[DFT-HSE06] Cd3Zn2Se2Te3 (Imm2), +2% biaxial strain in the (010) plane: maximum first-shell Te–neighbour separation r_max = 2.838 Å, relative change in the (010) interplanar spacing = -1.570 %
[DFT-PBEsol] AgZn2AlO4 (I-42m): K0 = 140 GPa